First-principles data

V<sub>2</sub>SiS<sub>4</sub> in Pmna / r²SCAN / mass density 3.78 g/cm^3 / decomposition energy (negative if stable) 160 meV atom⁻¹ / cohesive energy (E<sub>coh</sub>) 4.63 eV atom⁻¹
Ca<sub>3</sub>OsH<sub>6</sub> in Cmc2<sub>1</sub> / r²SCAN / mass density 3.73 g/cm^3 / cohesive energy (E<sub>coh</sub>) 3.39 eV atom⁻¹
NaH<sub>2</sub>BCO<sub>5</sub> in P-1 / DD-r2SCANH / minimum direct energy gap less the fundamental gap with the dielectric-dependent hybrid DD-r²SCANH 0.28 eV
CuNbI<sub>6</sub> in P-1 / r2SCAN+rVV10 / mass density 5.43 g/cm^3 / decomposition energy (negative if stable) 21 meV atom⁻¹ / cohesive energy (E<sub>coh</sub>) 2.88 eV atom⁻¹